Formula	Space group	System	Method	Result
calcium manganese copper silicide (Ca₂MnCuSi₂)	P4̄m2	-	r²SCAN	maximum local magnetic moment 3.66 Bohr magnetons; saturation magnetisation μ_0M_s 0.39 T; magnitude of the spin polarization at the Fermi level 99 %; energy gain of the FM state over the most stable alternative spin configuration 6 meV per magnetic atom
NaBiO2	C2/c	-	PBE	net magnetic moment μ 0.0 μB per atom
Rb2AgIrCl6	Fm-3m	-	r2SCAN+rVV10	E_form -1.4 eV per atom
ferric hydroxide	Cc	transition: Néel	r2SCAN+U+rVV10 fit to orders	Curie-Weiss temperature from energy mapping -627 K; width of the magnon spectrum from mapping the energies of magnetic orders onto a spin model 61 meV; magnon velocity vm by energy-mapping analysis 21.9 km/s